{"compound": "hafnon (HfO4Si)", "system": "(P_Si + V_Si) complex, q = 0, point group C1", "method": "RPBE at r²SCAN's lattice", "mean separation of the defect's phosphorus atom from 4 neighbouring oxygen atoms [Å]": 1.549, "length of the defect's O-O bond [Å]": 1.335}